Within r²SCAN, the Fe_Al defect (next to 8 Al, 3 Hf and 1 Nb) in HfNbAl6 (C2/m) (sublattice concentration 1/18) (remark: doubtful: it includes the strain energy of another functional's geometry) is found to have a ΔE_sub of 1.10 eV.
The I_Te defect in trigonal Te (sublattice concentration 1/27) was studied in r²SCAN (remark: doubtful: it includes the strain energy of another functional's geometry), where its ΔE_sub equals 0.33 eV.